Simulation summary

With r²SCAN, we obtain for Ga<sub>2</sub>MgTi<sub>2</sub> (space group P4/mbm) an electronic density of states near the Fermi level (within about 0.2 eV) of 0.573 states/eV per atom.

Calculations on a selenium atom occupying a chlorine lattice site in Cl<sub>2</sub>H<sub>4</sub>MnO<sub>2</sub> (space group C2/m) (1 in 8) with r²SCAN (remark: not the ground state) yield a substitutional energy of 2.49 eV.

With r2SCAN+rVV10, we obtain for a (0001) slab of Fe<sub>2</sub>Ru<sub>2</sub>V<sub>3</sub> (space group R-3m) (11.8 Å film) (remark: doubtful) a net magnetic moment μ of 0.44 μ_B/atom.

With PBE0, we obtain for Al<sub>2</sub>AsN (space group Cm) an onset of the high-absorption region (α ≥ 10/μm) of 3.987 eV, a reflectivity at 589 nm of 21.29 %, a real refractive index (589 nm) of 2.713, a 589 nm extinction coefficient of 0.000, a real refractive index (193 nm) of 2.674 and a 193 nm extinction coefficient of 2.256.

With HISS, we obtain for B-type O<sub>3</sub>Y<sub>2</sub> a computed E<sub>g</sub> of 6.44 eV. In the lab, O3Y2 (Ia-3) shows a band gap of 5.6 eV (approximate).

With PBEsol, we obtain for Ru4BeSn7 (space group Cm) (middle pair) an electronic density of states near the Fermi level (within about 0.4 eV) of 0.616 states/eV per atom.

With r2SCAN+rVV10, we obtain for an arsenic atom occupying a tin lattice site in AuNiSbSn (space group P3m1) (1 in 9) an electronic density of states near the Fermi level (within about 0.4 eV) of 0.409 states/eV per atom.

With SevenNet-l3i5 (machine-learned potential), we obtain for Pb<sub>8</sub>SSe<sub>5</sub> (space group C2/m) a formation enthalpy of -0.38 eV atom⁻¹.

Calculations on a (11-20) slab of AsO<sub>6</sub>SbSr (space group P312) (7.7 Å film) with HSE06 yield a conduction band minimum below the vacuum level of 4.12 eV.

With r²SCAN, we obtain for the (10-10) surface of Ca6AuSb2 (space group P-62m) (14.2 Å film) a mean nearest-neighbor separation of 3.131 Å, a separation of the film's two opposite outermost atomic planes of 12.48 Å and a min. internuclear distance of 3.046 Å.

Calculations on the neutral gallium vacancy (next to 3 As and 1 P) in Al<sub>3</sub>As<sub>5</sub>Ga<sub>3</sub>P (space group Pm) (24-atom cell, from the pure elements) with PBEsol+D3 (remark: doubtful: it includes the strain energy of another functional's geometry) yield an E<sub>form</sub> of 3.68 eV.

Calculations on a neutral native manganese interstitial in Ag<sub>2</sub>GeMnTe<sub>4</sub> (space group I-42m) (32-atom cell) with PBEsol yield an electronic density of states near the Fermi level (within about 0.4 eV) of 0.338 states/eV per atom, a spin polarisation in the vicinity of the Fermi level of 20.41 %, a net spin magnetization integrated over the cell of 21.32 Bohr magnetons and a highest spin moment of any atom of 4.101 Bohr magnetons.

With HSE06, we obtain for a gold atom occupying a nickel lattice site in IrNi (space group R-3m) (1 in 16) (remark: doubtful: it includes the strain energy of another functional's geometry) a substitutional energy of 0.89 eV.

Calculations on a (010) film of AgBa (about 10 Å thick, with Cu for the outermost Ag) with PBEsol yield a mean nearest-neighbor separation of 2.929 Å, a z<sub>max</sub> − z<sub>min</sub> of the atomic positions of 7.319 Å and a nearest-neighbour distance from a substitution site to the rest of the slab of 2.579 Å.

With r²SCAN, we obtain for the neutral lanthanum vacancy in GeLa<sub>2</sub>Ni<sub>4</sub>Si<sub>3</sub> (space group P-4m2) (30-atom cell) an electronic density of states near the Fermi level (within about 0.4 eV) of 0.586 states/eV per atom.

Calculations on F<sub>6</sub>HgKLiRb (space group F-43m) with PBEsol (remark: doubtful) yield a Voigt-Reuss-Hill Poisson ratio ν<sub>VRH</sub> of 0.349, a polycrystalline shear wave velocity of 1.728 km/s and an elastic Debye temperature θ<sub>D</sub> of 235.5 K.

With PET-OMAD-S (machine-learned potential), we obtain for Cu<sub>3</sub>Ta<sub>4</sub> (space group P6/mmm) a mean atomic volume of 14.9 Å3/atom.

With PBEsol, we obtain for CdHgSe<sub>6</sub>Te<sub>4</sub>Zn<sub>8</sub> (space group C2) a mean atomic volume of 25.6 Å3/atom.

Calculations on a (100) slab of FeNiPt<sub>2</sub> (space group I-4m2) (9.3 Å film) with MS-B86bl yield an electronic density of states near the Fermi level (within about 0.2 eV) of 0.855 states/eV per atom, a spin polarisation in the vicinity of the Fermi level of -41.85 % and a highest spin moment of any atom of 3.292 Bohr magnetons.

Calculations on a (101) slab of Ga<sub>2</sub>Ni<sub>2</sub>Sr (space group I4/mmm) (11.5 Å film) with r²SCAN yield a work function of 4.20 eV.

With r²SCAN, we obtain for a neutral native magnesium interstitial in CdHgMg<sub>2</sub>Te<sub>4</sub> (space group I-4) (32-atom cell, from the pure elements) an E<sub>form</sub> of -0.47 eV.

Calculations on a cobalt atom occupying a gold lattice site in AuCaSeTe<sub>2</sub>Y (space group Cmcm) (1 in 6) with r²SCAN yield a unit-cell parameter a of 4.244 Å, a unit cell dimension b of 14.34 Å, a c lattice constant of 10.72 Å, an average nearest-neighbor distance at the 4-coordinate dopant site of 2.549 Å and a lattice volume change on a per-atom basis of -0.762 %.

With HSE06, we obtain for a (0001) slab of Pd<sub>3</sub>Pt<sub>2</sub>Y (space group R-3m) (21.1 Å film) a work function of 4.09 eV.

With r²SCAN, we obtain for a (10-10) slab of AlB<sub>6</sub>Hf<sub>2</sub> (space group P6/mmm) (9.2 Å film) an electronic density of states near the Fermi level (within about 0.2 eV) of 0.335 states/eV per atom.